Computed values

Ni4PdCo in Cmmm
functional: LDA
magnetic moment: 0.77 μ_B/atom

Pt4RhFe in Amm2
functional: WC
magnetic moment: 0.78 μ_B/atom